Computed values

| compound | space group | system | functional | remark | result |
|---|---|---|---|---|---|
| alpha-alumina | R-3c | point defect Sn_Al | DFT-r2SCAN | - | net atomic charge of Sn from Bader analysis, defect charge state +1 2.60 e; net atomic charge of Sn from Bader analysis, defect charge state -1 1.47 e |
| freestanding (011)-oriented ZrO2 thin film 8 cation layers thick, cut from the ferroelectric orthorhombic Pca2_1 phase | - | polar axis ∥ c, 1×2 cell (76 Å²), OH⁻ adsorption on the (+) face and H⁺ adsorption on the (−) face, 1 each per cell | PBEsol on r²SCAN+rVV10 geometries | not checked against measurements | energy of the uncleaved crystal above the bulk monoclinic phase (space group P21/c) 52.3 meV per cation |
| HfZrO4 (HZO) | P-1 | point defect Ta_Zr, atomically ordered alloy | DFT-HSE06 | this method missed its lab check on levels | PL band width W(300 K) for hole capture by the 0 state 0.65 eV |
| V at the coincidence interface of Cu(111) with β-Si3N4(0001) | - | one solute atom per 0.50 nm², matched at 9:1 surface cells, rotated by 0°, Si3N4 strained by -0.3% and -0.3% | DFT-r2SCAN | not checked against measurements; an idealized interface, with no sites tried inside the Si3N4; the fracture surfaces are metastable; the conductor would break within itself first; includes a transfer of charge that parted faces wouldn't have | ΔE_seg (free surface) for a solute moving from a bulk Cu substitutional site onto the Si3N4 fracture surface, negative if bound -1.61 eV |